zinc-blende MgSe in F-43m by LDA (remark: without LO-TO splitting) -> top zone-centre optical mode 279 cm^-1
Ca4LaYSe6 in C2/m by r²SCAN -> formation energy from the elements -2.24 eV/atom
Ti-Co-Cu compound Ti3Co2Cu in #164 by LDA -> density of states within about 0.2 eV of the Fermi energy 1.316 states/eV per atom, maximum spin magnetic moment on a single atom 0.001 μ_B
GeSi7 in R3 by LDA -> calculated band-gap energy 0.00 eV
rhodium bismuth selenide (RhBiSe) in #198 by HSE06 -> calculated band-gap energy 0.71 eV
chromium iridium telluride (CrIrTe) in #63, [010]–[001] shear strain: +2.4% by MS-PBEl -> density of states within about 0.2 eV of the Fermi energy 0.353 states/eV per atom
Ti2N2S in #139 by AM05 -> volume per atom 16.4 Å^3/atom
barium calcium lead telluride (Ba2CaPbTe4) in #10 by r²SCAN -> calculated minimum vertical band gap 2.217 eV
titanium vanadium germanide (TiVGe) in #139 by MACE-MPA-0 (machine-learned potential) (remark: without LO-TO splitting) -> top zone-centre optical mode 274 cm^-1
BaF2 in P-62m by LAK (remark: doubtful: it includes the strain energy of another functional's geometry) -> formation energy from the elements -4.27 eV/atom [expt.: BaF2 (Fm-3m): formation enthalpy -286.9 kcal/mol (single crystal, 298 K)]
iron indium boride (Fe2InB2) in #65 by r²SCAN (remark: not the ground state) -> density of states within about 0.2 eV of the Fermi energy 0.268 states/eV per atom, electron spin polarization in an energy window around EF -4.40 %, maximum spin magnetic moment on a single atom 1.589 μ_B
LiIrSe2 in P-3m1 by DD-RSH-CAM -> calculated band-gap energy 1.62 eV
ordered W0.5Mo0.5S2 in #160 by GFN1-xTB (tight binding) (remark: doubtful: it relaxed to a cell whose proportions differ from the given one's by over 8%) -> volume per atom 17.2 Å^3/atom
LiCaTeI in R3m by PET-OMat-S+D3(BJ) (machine-learned potential) -> modulus of rigidity (Hill average) 3.09 GPa, Young's modulus E in the Hill approximation 8.74 GPa, elastic tensor component C11 21.23 GPa, elastic tensor component C12 14.07 GPa, elastic tensor component C13 14.28 GPa, elastic tensor component C33 29.69 GPa
Na2CaSbH in P4/mmm by r²SCAN -> formation energy from the elements -0.71 eV/atom
ordered Ga0.75Al0.25Sb0.25As0.75 in #38 by r²SCAN -> volume per atom 24.4 Å^3/atom
barium ruthenium iridium arsenide (BaRuIrAs2) in #119 by LDA -> density of states within about 0.2 eV of the Fermi energy 0.479 states/eV per atom
Co2HfSi2 in I4/mmm, -3% biaxial strain in the (100) plane by r2SCAN+SOC -> density of states within about 0.2 eV of the Fermi energy 0.467 states/eV per atom, E(ε) − E(0) 30.36 meV per atom, mean in-plane normal stress in the tension-positive convention -12.91 GPa
copper nickel tin oxide (Cu2NiSnO4) in #10 by HSE06 -> volume per atom 12.2 Å^3/atom
SrSnN in P4/nmm by r²SCAN -> out-of-plane (c-axis) ρλ product 143.1 10⁻¹⁶ Ω m²
NiAgCu3 in Imm2, +1.5% biaxial strain in the (001) plane by EAM (force field) -> E(ε) − E(0) 2.128 meV per atom, mean in-plane normal stress in the tension-positive convention 1.727 GPa
silver zinc indium oxide (AgZn2InO4) in #121, -3% uniaxial strain parallel to [110] by PBEsol (remark: without LO-TO splitting) -> top zone-centre optical mode 557 cm^-1
Be4IrGa in F-43m by r²SCAN -> mh* (harmonic average over directions) 0.211 m_e
Sc-Co-Ag compound ScCo2Ag in #123 by r2SCAN+rVV10 -> magnetization M 0.49 μ_B/atom
ordered ZrTiSi0.5Ge0.5 in #74 by r²SCAN -> mass density 5.866 g/cm^3, mean distance to the closest neighbouring atom 2.720 Å, length of lattice vector a 5.397 Å, lattice parameter b 5.397 Å, cell parameter along the c axis 14.73 Å, average bond length from Si to its 9 closest atoms 2.750 Å
TlSbTe2 in R3m by HSE06 (remark: without LO-TO splitting) -> top zone-centre optical mode 149 cm^-1
InGaS2Se in #8, +0.75% (001) biaxial strain by HSE06 -> length of lattice vector a 13.28 Å, lattice parameter b 3.863 Å, cell parameter along the c axis 5.571 Å, mass density 4.208 g/cm^3, mean distance to the closest neighbouring atom 2.369 Å, smallest first-neighbour distance of sulfur 2.325 Å
potassium silver iridium chloride (K2AgIrCl6) in #164, +0.5% uniaxial strain parallel to [1-100] by r²SCAN -> E(ε) − E(0) 0.051 meV per atom, uniaxial tensile stress (negative in compression) 0.117 GPa
Nb-Ni-Al compound Nb2NiAl8 in #123 by PBEsol -> electrical resistivity at 300 K 42.7 μΩ-cm
SrBi2Al2O7 in R32 by HSE06+BSE -> EB of the lowest-lying direct exciton 0.708 eV, spectral position of the lowest-energy bright exciton 3.895 eV, index of refraction n at a wavelength of 589 nm accounting for electron-hole attraction 2.049
Ag-Ni-Cu compound AgNiCu2 in #25 by r2SCAN+rVV10 -> volume per atom 12.5 Å^3/atom
ordered Cd0.5Zn0.5Al2O4 in #216 by PBEsol -> formation energy from the elements -2.59 eV/atom